Crystal  Theory  Adsorption energy of atomic oxygen at 1/4 monolayer coverage [eV]  O adsorption energy (θ = 1/4 → 1/2 ML) [eV]  O adsorption energy (θ = 1/2 → 1 ML) [eV]  ν(O–surface) at 1/4 ML coverage [cm-1]
oxygen on a monolayer of Pt on Os on Ta(110)  PET-MAD (a learned potential)  -2.56  -1.27  -0.112  414
oxygen on a monolayer of Ni on Cu on Ru(0001) at -4% strain  PET-MAD (a learned potential)  -4.02  -3.16  -1.59  473